Simulation summary

r²SCAN ΔSCF predicts that an O atom (of a hydroxyl; neighbours In at 2.11 Å (which has 6 O), In at 2.24 Å (6 O), In at 2.40 Å (5 O); H at 1.022 Å; 1.02 Å from the defect) at interstitial H (charge -1; as a hydroxyl; nearest metals In at 2.4 Å, In at 2.5 Å, In at 2.7 Å, In at 2.9 Å and In at 2.9 Å) in amorphous In2O3 (remark: a learned potential made the glass; it may ionize in a larger cell; metals trap two of the electrons, and in HSE06 such forms are almost never as stable as charge +1; includes a lasting rearrangement of the glass; without the cell's charged background, about 0.2 eV higher per unit of positive charge) has a core-level O 1s binding-energy shift (relative to its element's mean in the defect-free film) of 1.09 eV.
PBEsol ΔSCF on r²SCAN+rVV10 geometries gives a surface O atom (bonded to O and 3 La; 2.7 Å below the adsorbate-free surface's top heavy atom) beside reacted XeF2 (split into Xe (with no bond to the surface) and 2 × F (on La)) on hydroxylated (0001) slab of hexagonal La2O3 (OH coverage: 10.0 nm⁻²) (coverage 0.83 per nm²) (remark: its lab check passed, but had no case like this; one of several forms of this termination; the surface is metastable, as it has a lower form; the substrate's O line converged slowly; other products may be lower; a little less sure, as it converged slowly) a core-level O 1s binding-energy shift (relative to the substrate's own line) of 2.85 eV.
r²SCAN ΔSCF on HSE06 geometries predicts that an O atom (bonded to 2 Zr at 2.02 to 2.06 Å and 1 Hf at 2.20 Å; 2.0 Å from the defect's centre; 3.5 Å into the amorphous Hf0.5Zr0.5O2 from the interface) at an O vacancy (charge 0; 2.7 Å into the amorphous Hf0.5Zr0.5O2 from the interface) in a stack of a-Hf0.5Zr0.5O2 on a-SiO2 (remark: atoms' shifts narrowly missed their lab check; one small model of the interface) has a core-level O 1s binding-energy shift (relative to the mean line inside the amorphous Hf0.5Zr0.5O2 without the defect) of 0.19 eV.
r²SCAN ΔSCF gives a pair made of aluminum on the zirconium site and aluminum on the zirconium site in monoclinic zirconium dioxide (charge 0, atom: O with 1 O at 1.48 Å, 1 Al at 1.87 Å and 1 Zr at 2.38 Å, 1.9 Å from the defect) (remark: such values missed their lab check) a core-level O 1s binding-energy shift (relative to the same site in the perfect crystal) of 2.05 eV, a core-level O 1s binding-energy shift (relative to the mean over O's sites in the perfect crystal) of 2.27 eV, an initial-state part of the O 1s shift (relative to the same site in the perfect crystal) of 1.74 eV and a final-state (screening) part of the O 1s shift (relative to the same site in the perfect crystal) of 0.31 eV.
HSE06 ΔSCF on r²SCAN geometries predicts that a random atom in amorphous 1:2:1 indium-gallium-zinc oxide (defect-free) (remark: not checked against measurements; a learned potential made the glass) has a core-level O 1s binding-energy shift (relative to its element's mean in the defect-free film, mean over 64 sites) of 0.01 eV, a core-level O 1s binding-energy shift (relative to its element's mean in the defect-free film, lowest of 64 sites) of -0.86 eV, a core-level O 1s binding-energy shift (relative to its element's mean in the defect-free film, highest of 64 sites) of 0.96 eV, a scatter (1σ) of the core-level O 1s binding-energy shift (over 64 sites) of 0.44 eV, a core-level O 1s binding-energy shift (relative to its element's mean in the defect-free film, mean over the 6 sites where it's bonded to 2 Ga and 1 Zn) of 0.21 eV and a core-level O 1s binding-energy shift (relative to its element's mean in the defect-free film, mean over the 3 sites where it's bonded to 3 Ga) of 0.55 eV.
HSE06 ΔSCF predicts that an O atom (bonded to 4 Hf at 2.13 to 2.37 Å; 2.1 Å from the defect's centre; 5.2 Å into the monoclinic HfO2 from the interface) at an O vacancy (charge +2; 5.9 Å into the monoclinic HfO2 from the interface) in a stack of monoclinic HfO2(001)/amorphous SiO2 stack (remark: atoms' shifts narrowly missed their lab check; one small model of the interface) has a core-level O 1s binding-energy shift (relative to the same atom without the defect) of 0.84 eV.
r²SCAN ΔSCF gives an O atom (bonded to 3 Hf at 1.99 to 2.19 Å; 2.2 Å from the defect's centre; 3.6 Å into the amorphous HfO2 from the electrode's outer plane) at interstitial F (1.7 Å into the amorphous HfO2 from the electrode's outer plane) in a stack of TiN(001)/a-HfO2/TiN(001) MIM structure (remark: atoms' shifts narrowly missed their lab check; one small model of the interface; the stack has a lower, rebuilt form; includes a wider rearrangement of the stack; atoms move off their sites; the shift's zero is unsure by a few tenths of an eV) a core-level O 1s binding-energy shift (relative to the mean line 3 to 5.5 Å from the metal in the amorphous HfO2 without the defect) of -0.43 eV.
PBEsol ΔSCF on r²SCAN+rVV10 geometries predicts that an O atom (in C4H12O4Ti; bonded to C and Ti; one of 2 alike) of reacted Ti(OMe)4 (turned into C4H13O5Ti (with OH from the slab, on Si)) on Si(100)-(2×1) with one OH and one H coadsorbed on each dimer in a non-alternating arrangement along the row (coverage 0.85 per nm²) (remark: not checked against measurements; the surface is metastable, as it has a lower form; other products may be lower) has a core-level O 1s binding-energy shift (relative to O bonded to C and Ti in gaseous Ti(OMe)4) of -0.69 eV.